Calculated properties

We ran PBEsol on HSE06 geometries on a complex of an interstitial hydrogen atom and a lithium atom occupying an aluminum lattice site in wurtzite aluminium nitride (charge 0, spin 1/2, about Cs symmetry, nucleus: N with 3 Al at 1.89 to 1.93 Å and 1 Li at 2.10 Å, with the most spin) and found that its a_iso(¹⁴N) is 12.1 MHz, its axial part b of the ¹⁴N hyperfine interaction (A∥ = a_iso + 2b) is 25.0 MHz, its ¹⁴N nuclear quadrupole coupling constant is 3.83 MHz and its Voronoi atomic spin population ρ is 0.539 electrons.
We ran DFT (r2SCAN) on O vacancy in the vicinity of the a-SiO2/a-ZrO2 interface (2.7 Å from interface 2 in a-SiO2, coordinated by 2 Si) (remark: one site in one model; a metastable level in HSE06; not converged with the cell's size; the same calculation in HSE06 missed its lab check) and found that its +2/+1 trap level above the valence band edge of amorphous ZrO2 is 2.66 eV and its +1/0 trap level above the valence band edge of amorphous ZrO2 is 1.65 eV.
We ran ωB97X-V on the gas-phase abstraction Ni(dmap)2 + CH3 → Ni(CH3N(CH2)CH2CH(CH3)O)(dmap) + CH4 (dmap: 1-dimethylamino-2-propoxide) (remark: spin-contaminated) and found that its q_Hirshfeld(Ni) in product 1 is 0.27 e.
We ran LC-ωPBE-D3(BJ)/SMD//B3LYP-D4 on the forward reaction of the aqueous equilibrium HF + [Si(O)(OSiH3)3]⁻ ⇌ SiH3(OH) + [Si(O)F(OSiH3)2]⁻ (1 M undissociated species in pure water, implicit solvent only) (remark: checked against only a few measurements; the continuum hydrates HF too weakly; continuum solvation is poor at so high a charge) and found that its Gibbs free energy change for the reaction at 25 °C is -33.4 kJ/mol.
When inward migration of Cl at the Ni-terminated (100) surface of δ-Ni2Si (axes b < a < c, 1.9 Cl atoms/nm², from its most stable site on the surface to that 2.15 to 4.3 Å deep) is calculated with RPBE on rescaled rev-vdW-DF2 geometries (remark: not checked against measurements; a whole plane shifted sideways, so it may depend on the slab's size; the saddle leads to a state with a displaced host atom), the overall electronic energy barrier (w/o ZPVE) is 7.37 eV.
We ran r²SCAN with HSE06 band edges on a selenium atom occupying an oxygen lattice site in wurtzite beryllium monoxide (P63mc, No. 186) (Δμi = 0 for all elements, relative to the elemental phases) (remark: not converged with the cell's size; not checked against measurements) and found that its midgap formation energy is 8.96 eV and its ground-state defect charge for EF − EV = Eg/2 is 0.00 e.
When N-doped amorphous Ga-Zn-O (one N_O, Ga:Zn = 5:1) (O site originally coordinated by three Ga atoms at 1.84, 1.86 and 2.01 Å) is calculated with HSE06 (relaxed in HSE06) (remark: a learned potential made the glass; not checked against measurements, and a related check on crystals missed; the RPA puts such levels lower in energy; one site in one model; may include the glass's own relaxation; includes a lasting rearrangement of the glass), the trap depth Ec − Et (−1/+1) is 1.60 eV.
When the reaction O-H* + O-Sb(OEt)2* → (O)2Sb(OEt)* + EtOH (later ligand exchange; following O-H* + Sb(OEt)3 → O-Sb(OEt)2* + EtOH; the grafted Sb is bonded to one O of the surface) on amorphous SiO2 with 4.1×10¹⁴ OH/cm² (in-plane supercell area 1.45 nm²) is calculated with transition-state theory on ωB97M-V//r²SCAN+rVV10 with a CCSD(T) cluster correction (remark: r2SCAN+rVV10 missed its lab check on barriers; one patch of a glass that a learned potential made), the log₁₀ of the first-order rate constant for barrier crossing at 100 °C, in s⁻¹ is 2.3, the log₁₀ of the first-order rate constant for barrier crossing at 200 °C, in s⁻¹ is 4.5, the log₁₀ of the first-order rate constant for barrier crossing at 300 °C, in s⁻¹ is 5.9 and the log₁₀ of the first-order rate constant for barrier crossing at 400 °C, in s⁻¹ is 6.9.
We ran DFT (r2SCAN) on Sc/Mo co-substituted Pca2₁ ZrO2 (Sc on 12.5% of cation sites, Mo on 6.25% of cation sites) (fully relaxed Zr26Sc4Mo2O64 supercell, one special quasi-random structure) (remark: not checked against measurements; uncertain, as one strain is very soft) and found that its Hill average of the bulk modulus, KH is 160 GPa and its shear modulus (Voigt–Reuss–Hill average) is 91 GPa.
We ran HSE06 on r²SCAN geometries on a Zn atom (bonded to 4 O; 2.94 Å from the defect) at interstitial H (charge -1; as a hydroxyl; nearest metals Zn at 2.4 Å, Ga at 2.4 Å, Zn at 2.5 Å, Zn at 2.7 Å and Zn at 2.7 Å) in amorphous ternary oxide containing gallium and zinc in a mole ratio of 1 to 5 (remark: such values missed their lab check; a learned potential made the glass; metals trap two of the electrons, and in HSE06 such forms are almost never as stable as charge +1; includes a lasting rearrangement of the glass) and found that its ⁶⁷Zn C_Q is 32.2 MHz.
We ran HSE06 on r²SCAN geometries on a Ga atom (bonded to 4 O; 3.36 Å from the defect) at an O vacancy (charge +2; the missing O was bonded to 3 Ga; nearest metals Ga at 2.0 Å, Ga at 2.0 Å, Ga at 2.3 Å, Ga at 2.8 Å and Ga at 3.0 Å) in amorphous ternary oxide containing indium and gallium in a mole ratio of 1 to 5 (remark: such values missed their lab check; a learned potential made the glass) and found that its quadrupole interaction constant C_Q of the ⁷¹Ga nucleus is -16.1 MHz.
We ran r²SCAN with half a core hole on an O atom (neighbours Ga at 1.80 Å (which has 4 O), In at 2.15 Å (6 O), In at 2.22 Å (6 O); 2.6 Å from the defect) at an O vacancy (charge 0; the missing O was bonded to 1 In, 2 Ga and 1 Zn; nearest metals Ga at 1.8 Å, In at 1.8 Å, Zn at 2.5 Å, Ga at 2.5 Å and Ga at 3.5 Å) in non-crystalline In–Ga–Zn oxide with [In]:[Ga]:[Zn] = 3:2:1 (broadening width 1 eV, energies corrected to reproduce the experimental peak in ZnO) (remark: not checked against measurements; a learned potential made the glass) and found that its peak absorption cross section at the oxygen K edge (1st peak out of 3) is 1.16 Mb, its maximum cross-section σ_max of O K-edge absorption peak 2 of 3 is 1.20 Mb and its O K-edge absorption cross section at the 3rd of 3 peaks is 0.48 Mb.
We ran RPBE on Ru substituting for Ni at the (011) twin boundary in MnP-type NiSi (1.51 solute atoms per nm²) (remark: not checked against measurements) and found that its minimum E_seg with respect to an equivalent bulk NiSi site (negative if bound) is -0.06 eV.
When a surface Zr atom (bonded to 8 O; 1.9 Å below the adsorbate-free surface's top heavy atom) beside intact adsorbed CF3COOH on hydroxylated monoclinic ZrO2(-111), with 4.5 bridging OH per nm² (coverage 0.75 per nm²) is calculated with PBEsol ΔSCF on r²SCAN+rVV10 geometries (remark: its lab check passed, but had no case like this; its calibration, in a metal, may not carry over; at best metastable, as a reacted form is lower; a bond of the surface opens; less sure for a transition metal in a compound), the Zr 3d5/2 core-level binding energy (CLBE, from the surface's pre-adsorption vacuum level, aligned to one measured peak) is 185.98 eV.
We ran DFT (r2SCAN) on an O atom (bonded to 1 Ga and 2 Zn; 3.13 Å from the defect) at an O vacancy (charge 0; the missing O was bonded to 2 Ga and 1 Zn; nearest metals Ga at 1.5 Å, Ga at 1.6 Å, Zn at 1.6 Å, Zn at 3.7 Å and Ga at 3.8 Å) in amorphous ternary oxide containing gallium and zinc in a mole ratio of 2 to 1 (remark: not checked against measurements; a learned potential made the glass; with the core hole its sign may differ) and found that its initial-state chemical shift of the O 1s binding energy from its mean in the defect-free film is -0.34 eV and its O 1s BE shift (initial state only, same atom, defective minus pristine) is 0.04 eV.
We ran rev-vdW-DF2 on Ni(111) with adsorbed RuO4 and no other surface species or termination layer (molecular adsorbate, areal density 1.20 nm⁻²) and found that its shortest adsorbate–surface Ru–Ni distance is 2.64 Å.